Computed values

carbon (C) in Fd-3m, cubic, substitutional Nb atom, net spin moment: 0 μB for charge +1, 1 μB for charge 0 by HSE06 hybrid DFT -> configuration-coordinate difference ΔQ between the q = +1 and q = 0 equilibrium geometries 5.18 amu^½ Å, max. atomic displacement, +1/0 0.50 Å
monoclinic gallium oxide, Ga-site Ir, Ga site, CN = 6 (O), d_avg = 2.00 Å, M = 1 μB (q = +1), 0 μB (q = 0) by r2SCAN meta-GGA (remark: such values missed their lab check) -> spectral width of the emission at T = 0 K (e⁻ capture, initial q = +1) 0.50 eV
gallium phosphide (GaP) in F-43m, cubic, P primary knock-on atom (PKA), E_PKA = 17.2 eV, one run, T = 0 K, 144 atoms, CN = 4 (Ga), initial velocity along [0.17 -1 0.01], 48° off the PKA→bonded neighbor vector, impact parameter b = 1.6 Å to Ga 4.2 Å ahead by HSE06 on r2SCAN geometries (remark: not checked against measurements) -> stored defect energy after relaxation 7.83 eV
F on O's site in amorphous Ga-Zn oxide (Ga:Zn = 2:1), at an O site originally bonded to Ga at 1.85 Å, Ga at 2.03 Å, Zn at 2.12 Å, Zn at 2.15 Å by DD-PBE0 (remark: a learned potential made the glass; not checked against measurements; one site in one model) -> Fermi level, counted upwards from the conduction band minimum, at which the ion takes two electrons and parts into a neutral O vacancy and a distant ion (charge +1) -0.16 eV